Within DFT-r2SCAN, WCoGe (P-62m) is found to have a density of electronic states g(E) within roughly 0.2 eV on either side of the Fermi level of 0.514 states/eV per atom, a spin polarisation of the electronic states near the Fermi level of -13.51 % and a largest on-site spin moment of 1.098 μB.

Within DFT (LDA), B2 YZn (Pm-3m) is found to have a density of electronic states g(E) within roughly 0.2 eV on either side of the Fermi level of 1.180 states/eV per atom and a mean carrier speed at the Fermi energy of 2.741 10⁵ m/s.

Within DFT-r2SCAN, GeSiCSn (Pmm2) (at 16 GPa) is found to have a density of electronic states g(E) within roughly 0.2 eV on either side of the Fermi level of 0.212 states/eV per atom and a mean carrier speed at the Fermi energy of 9.466 10⁵ m/s.

beta-Sn (I41/amd) (+1% biaxial strain in the (001) plane) was studied in PW91, where its density of electronic states g(E) within roughly 0.2 eV on either side of the Fermi level equals 0.519 states/eV per atom, its mean carrier speed at the Fermi energy equals 12.27 10⁵ m/s, its energy relative to the unstrained structure equals 1.941 meV per atom and its average in-plane normal stress (+ tensile, − compressive) equals 0.978 GPa.

Ni2CN (P4/mmm) (on the lattice of V2CN) was studied in DFT-r2SCAN, where its density of electronic states g(E) within roughly 0.2 eV on either side of the Fermi level equals 0.495 states/eV per atom, its mean carrier speed at the Fermi energy equals 4.943 10⁵ m/s, its spin polarisation of the electronic states near the Fermi level equals 7.36 % and its largest on-site spin moment equals 0.667 μB.

Within DFT (LDA), trigonal AlMoN2 (P-3m1) (using the VMoN2 cell parameters) is found to have a density of electronic states g(E) within roughly 0.2 eV on either side of the Fermi level of 0.266 states/eV per atom and a mean carrier speed at the Fermi energy of 6.254 10⁵ m/s.

Within DFT-PBEsol, tetragonal CuBiOTe (P4/nmm) ((001)-plane biaxial strain: +1%) (remark: doubtful) is found to have a density of electronic states g(E) within roughly 0.2 eV on either side of the Fermi level of 0.106 states/eV per atom.

orthorhombic InAuAl2P4 (Pmm2) (using the InGaAl2P4 cell parameters) was studied in DFT-r2SCAN, where its density of electronic states g(E) within roughly 0.2 eV on either side of the Fermi level equals 0.491 states/eV per atom.

Within DFT-PBEsol, trigonal CuCdGaO3 (P3m1) (under 8 GPa pressure) (remark: doubtful: the average over energy may be far from the value at the Fermi level itself, and can even change the other way) is found to have a density of electronic states g(E) within roughly 0.2 eV on either side of the Fermi level of 0.588 states/eV per atom.

tetragonal InGe (I-4m2) was studied in DFT-r2SCAN, where its density of electronic states g(E) within roughly 0.2 eV on either side of the Fermi level equals 0.459 states/eV per atom and its mean carrier speed at the Fermi energy equals 10.55 10⁵ m/s.

tetragonal InLiO (P4/mmm) was studied in DFT-PBE, where its density of electronic states g(E) within roughly 0.2 eV on either side of the Fermi level equals 0.137 states/eV per atom and its mean carrier speed at the Fermi energy equals 7.365 10⁵ m/s.

Within DFT-PBE, CsTlBr3 (Pm-3m) (-1.5% uniaxial strain along [110]) is found to have a density of electronic states g(E) within roughly 0.2 eV on either side of the Fermi level of 0.242 states/eV per atom, an energy relative to the unstrained structure of 0.475 meV per atom and a uniaxial stress (tension positive) of -0.246 GPa.